Simulation summary

HSE06+D3 predicts that GaBiSe [C2/m, #12] has an avg. distance from Se to its 3 NNs of 2.515 Å.